Calculated properties

We ran PBE0-D3(BJ)//ωB97X-D3(BJ) on the gas-phase dissociation Nb(NtBu)H2 → NbH2 + NtBu (remark: not checked against measurements) and found that its dissociation energy at 0 K is 5.49 eV. We ran r²SCAN+rVV10//rev-vdW-DF2 on the surface step CH3N(CH3)CH2C(CH3)(O)O* + O* → CH3N(CH2)CH2C(CH3)(O)O* + OH* on the (111) face of copper (remark: the same calculation in rev-vdW-DF2 missed its lab check) and found that its activation energy relative to the separately adsorbed reactants is 1.18 eV. When the dissociation of CHC* into CH* and C* on Ni-terminated δ-Ni2Si(100) (lattice parameters b < a < c) is calculated with rev-vdW-DF2 (remark: this method missed its lab check), the activation barrier relative to the adsorbed reactant is 1.84 eV. When the elementary step CH3CNC* + * → CH2CNC* + H* on Ru(10-15) is calculated with optB88-vdW//rev-vdW-DF2 (remark: not checked against measurements), the reaction energy for separately adsorbed reactants and products is -0.03 eV.